r²SCAN+rVV10 run on hydroxylated α-cristobalite SiO2(101) (single silanols, 4.9 OH/nm²), loss peak (mostly the O-H stretch of hydrogen-bonded OH bonded to Si) in the infrared difference spectrum (after less before, reacting groups only, field normal to the surface, 20 cm-1 line width) of the step Zn-O-H* + HfCl4 → Zn-O-HfCl3* + HCl (earlier: ZnMe2 binds at O-H and loses Me as CH4, then H2O replaces the grafted group's Me with OH, releasing CH4), cell covering 1.6 square nanometres (remark: not checked against measurements; the product may have lower forms) finished: infrared intensity lost (per cell, as that of one line of the same height) = 320 km/mol